Calculations on Ti₂NbAl₃ [P3̄m1] with MACE-MPA-0 (machine-learned potential) yield a bulk modulus K of 123 GPa.
Calculations on In₂Ga₂SbP₃ [R3m] with SevenNet-l3i5 (machine-learned potential) (remark: doubtful: the cell is unstable against strain in DFT) yield a bulk modulus K of 56 GPa.